Computed values

With HSE06 hybrid DFT, we obtain for O7Si2Sn2 (space group P-1) a calculated band gap of 4.02 eV.